Computed values

| crystal | space group | expt. | functional | result |
|---|---|---|---|---|
| AlCaGdO4 | I4mm, #107 | AlCaGdO4 (I4/mmm): band gap = 4.5 eV (single crystal) | HSE | calculated energy band gap 4.98 eV |
| C6H12N2NiO6 | P21, #4 | - | r²SCAN+U+rVV10 | number of 2p electrons per nitrogen atom in filled states 4.1; occupied N 2p band center relative to the valence band maximum -5.49 eV; number of 1s electrons per hydrogen atom in filled states 0.6; occupied H 1s band center relative to the valence band maximum -6.19 eV; number of 3d electrons per nickel atom in filled states 8.2; occupied Ni 3d band center relative to the valence band maximum -3.01 eV |
| F2Na2S2Sn | C2/m, #12 | - | r²SCAN | electron band mass 0.98 m_0 |
| As2La3Sb | Immm, #71 | - | r²SCAN+rVV10 | ρ × λ (worst axis) 420 ×10⁻¹⁶ Ω m² |
| Sr2MnSn2O8 | C2/m | - | HSE | calculated minimum direct energy gap 4.24 eV; calculated fundamental gap including spin–orbit effects 4.16 eV |
| C7H9N3O4 | P-1, #2 | - | r²SCAN+rVV10 | average QTAIM charge of C 0.42 e; average QTAIM charge of H 0.33 e; average QTAIM charge of O -0.90 e; average QTAIM charge of N -0.78 e |
| D022-Al3Mg | I4/mmm, #139 | - | r²SCAN | electric field gradient V_zz at Mg -0.22 ×10²¹ V/m²; quadrupole asymmetry parameter for magnesium 0.00; size of the Mg NMR quadrupolar coupling C_Q 1.07 MHz; frequency of the uppermost Mg NQR line 0.320 MHz |
| GeHf3 | P42/n, #86 | - | r²SCAN | N(E_F) including spin-orbit coupling 0.77 per eV per atom |